Task: estimate the vdW-DF-cx result for V2TaMoC4 in C2/m, No. 12 (remark: doubtful: it includes the strain energy of another functional's geometry).
Answer: energy of formation -0.47 eV/atom

Q: What does WC give for MgHgSi2S6 in R3?
A: The energy of formation is -0.73 eV/atom.

Task: estimate the GGA-PBEsol result for MgSnO3 in C2/m, No. 12.
Answer: energy of formation -2.13 eV/atom

Task: estimate the SevenNet-0 (machine-learned potential) result for Ba3Sn2RuO9 in P-3m1, No. 164.
Answer: energy of formation -2.05 eV/atom